Computed values

- reaction Al(N(CH3)2)3* → Al(N(CH3)2)2* + N(CH3)2* on Al-terminated θ-CuAl2(001) precovered with 2.2 Me-amd per nm², 1.83 nm² cell, Me-amd: N,N'-dimethylacetamidinate: harmonic transition-state theory on rev-vdW-DF2 (remark: this method missed its lab check on clean surfaces' barriers; the layer has a lower arrangement that the search missed; the layer rearranges into a higher form than its reference, and a lower one may exist; any barrier to entering the layer is left out; may be too fast, as any rise to the separated fragments isn't counted) log10 of the reactive sticking coefficient at 300 °C, neglecting site blocking by the layer -1.1